## underdense amorphous InGaZnO<sub>4</sub> of density 4.75 g/cm³, O atom (bonded to 2 In and 1 Zn at 1.93 to 2.27 Å), no defects, quench #1
LAK on r2SCAN geometries results
remark: such values missed their lab check; a learned potential made the glass
electric quadrupole coupling constant C_Q of the O-17 nucleus: -4.70 MHz